{"formula": "Sr2LaFeO6", "sg": "Fm-3m, No. 225", "xc": "r²SCAN", "remark": "not the ground state; doubtful", "hole mass (harmonic mean over directions) [m_e]": 1.790}
{"formula": "SbN2Te2", "sg": "P-1, No. 2", "case": "neutral antimony vacancy defect (Vac_{Sb}), 35-atom supercell, referenced to the pure elements", "xc": "MS1", "remark": "doubtful: it includes the strain energy of another functional's geometry", "formation energy [eV]": 0.36}
{"formula": "Ir7Rh2 (11-20) surface", "sg": "P-31m, No. 162", "case": "4.7 Å slab", "xc": "vdW-DF2", "density of states within about 0.2 eV of the Fermi level [states/eV per atom]": 1.572}
{"formula": "BaHgSnS4", "sg": "Ama2, No. 40", "case": "neutral antisite tin on the mercury sublattice (Sn_{Hg}), 28-atom supercell, referenced to the pure elements", "xc": "WC", "remark": "doubtful: it includes the strain energy of another functional's geometry", "formation energy [eV]": -0.01}